Calculated properties

- amorphous In-Ga-Zn oxide (In:Ga:Zn = 3:1:2), O atom (bonded to 3 In at 2.07 to 2.14 Å), defect-free, quenched sample 1: HSE06 on r2SCAN geometries (remark: such values missed their lab check; a learned potential made the glass) C_Q(¹⁷O) 5.24 MHz
- interstitial P at the Σ3 (111)[1-10] symmetric tilt grain boundary in bcc W, one P atom per 0.17 nm² of boundary, pulled along its normal at 0 K with the lateral lattice held, 30-site bicrystal 4.5 Å across at its narrowest with boundaries 14 Å apart: RPBE (remark: not checked against measurements; the boundary with P rearranged before its highest stress) gain in theoretical tensile strength over the clean boundary (negative if weakened) -44.3 %
- quartz (O2Si) (space group P3221), carbon–aluminum defect pair (C_Si–Al_Si), defect charge 0, C1 point symmetry: DFT (r2SCAN) defect bond length d_C-O (shortest) 1.242 Å, total spin moment m_spin 1 μ_B
- OH_ads → H_ads + O_ads on O-precovered Ru(0001), with 11.8 × 10^14 O atoms/cm² already on the surface, supercell area of 1.02 nm²: r2SCAN+rVV10//rev-vdW-DF2 (remark: the same calculation in rev-vdW-DF2 missed its lab check on clean surfaces' barriers; the layer rearranges into a higher form than its reference, and a lower one may exist) reaction barrier measured from the adsorbed reactant 1.52 eV, reverse Ea relative to isolated adsorbed products 1.18 eV, coverage-induced shift of the transition-state energy from its clean-surface value, both relative to the gas phase 1.13 eV
- gas-phase reaction between Al(CH3)3 and SiF2 yielding the insertion product Al(SiF2CH3)(CH3)2: ωB97X-D3(BJ) molar reaction entropy ΔrS at T = 298 K and p = 1 bar -142.7 J/(mol K), ΔZPE of reaction 9.8 kJ/mol
- monoclinic HfO2 (space group P21/c), nitrogen–nitrogen defect pair (N_O–N_O), charge +2, spin 1, on the O site with 3 Hf at a mean 2.08 Å and the O site with 3 Hf at a mean 2.08 Å, about C1 symmetry, nucleus: Hf with 6 O at 2.03 to 2.27 Å and 1 N at 2.33 Å, 3.11 Å from the atom with the most spin, mean of 2 alike: r2SCAN on HSE06 geometries integrated spin magnetization in the atom's Voronoi volume 0.039 electrons
- amorphous Al2O3 with 7.2×10¹⁴ OH/cm², trimethylgallium adsorbed on a full inhibitor layer of aniline (bound by aniline + OH* → C6H6N* + H2O; 4.5 per nm²), surface cell area 1.11 nm², p = 10 Pa: transition-state theory on ωB97M-V//r2SCAN+rVV10 (remark: not checked against measurements; one patch of a glass that a learned potential made; the slab has a lower form; with estimated vibrations) lg θeq for molecular adsorption at 250 °C, with no reactions considered -8.5
- Ta4N3 (space group I4/mmm), Mo migration by the vacancy mechanism, an ordered alloy, on Ta's site, paired with a vacancy of Ta, rich limits set by the pure elements or spontaneous vacancies, ignoring other compounds: optB86b-vdW on r2SCAN geometries (remark: the same calculation in r2SCAN missed its lab check; diffusion in real samples may be far faster) Ta-rich activation energy for diffusion via equilibrium vacancies 5.30 eV, N-rich activation energy for diffusion via equilibrium vacancies 4.51 eV
- CHNH2(ads) → CHNH(ads) + H(ads) on the Rh(111) surface: optB88-vdW//rev-vdW-DF2 (remark: not checked against measurements) ΔE_rxn (species adsorbed separately) -0.03 eV
- (OH + H)/Si0.5Ge0.5(100) (Si–OH and Ge–H on each dimer, alternate sides of the row), C atom (in C2H6In; bonded to 3 H and In; one of 2 alike) of reacted InMe3 (split into C2H6In (on Ge and O) and CH3 (on Si)), surface concentration Γ = 0.82 nm⁻²: HSE06 ΔSCF on r2SCAN+rVV10 geometries (remark: not checked against measurements; one random arrangement of the alloy; other products may be lower) C 1s XPS chemical shift vs. gas-phase In(CH3)3 (C bonded to 3 H and In) -1.42 eV
- gaseous ScH(NHMe)2, name: hydridobis(methylamido)scandium: CCSD(T)//ωB97X-D3(BJ) (remark: not checked against measurements) vertical ionization energy 8.66 eV, adiabatic ionization energy (rearranged cation) 6.74 eV, EA_ad 0.31 eV, vertical detachment energy (VDE) of the anion 0.61 eV
- Ti (space group P63/mmc), I2 stacking fault on (0001), supercell of reduced length: RPBE on r2SCAN geometries (remark: the same calculation in r2SCAN missed its lab check on alloys) planar fault energy 297 mJ/m²